RPBE-D3//r²SCAN+rVV10 predicts that SiF4 adsorbed on α-cristobalite SiO2(101) with 4.9 Si-CH3 per nm² (coverage 0.61 per nm², intact) (remark: not checked against measurements) has an electronic adsorption energy ΔE_ads, exothermic negative of -0.22 eV.

r²SCAN+rVV10 gives propene adsorbed on hydroxylated α-Al2O3(0001), with 15.3 bridging OH per nm² (coverage 0.73 per nm², intact) (remark: not checked against measurements) an electronic adsorption energy ΔE_ads, exothermic negative of -0.40 eV.

rev-vdW-DF2 gives RuCpEt(CO)2 adsorbed on bare Ru(0001) (coverage 0.99 per nm², intact) (remark: the same calculation in r2SCAN+rVV10 missed its lab check; at best metastable, as a reacted form is lower in r2SCAN+rVV10) an electronic adsorption energy ΔE_ads, exothermic negative of -2.80 eV.

RPBE//rev-vdW-DF2 gives MoCl5 adsorbed on Mo(110) precovered with 5.3 NH per nm² (1.12 nm² cell) (remark: the same calculation in rev-vdW-DF2 missed its lab check on clean surfaces; the layer rearranges into a higher form than its reference, and a lower one may exist; an adsorbed state may be short-lived; it may split as it lands) an adsorbate binding energy (negative = attractive) of -3.67 eV and an adsorption energy relative to that on the clean surface (positive = destabilized) of 0.42 eV.